compound  system  method  remark  log10 of the Ru(0001)/TiO$_2$ uptake rate ratio at 150 °C  log10 of the Ru(0001)/TiO$_2$ uptake rate ratio at 250 °C  log10 of the Ru(0001)/TiO$_2$ uptake rate ratio at 350 °C
Ru(0001) (clean) vs. a-TiO$_2$ (4.1 OH nm⁻²)  initial uptake of tetrakis(dimethylamido)titanium with no inhibitor, precursor pressure of 10 Pa  transition-state theory on r2SCAN+rVV10 (no better than guessing on published processes)  this method missed its lab check on sticking probabilities; first steps on ideal surfaces, not a film's selectivity; one patch of a glass that a learned potential made; this approach missed its lab check on selectivity; uptake on Ru(0001) may be too high; uptake on TiO2 may be too high  0.0  0.0  0.0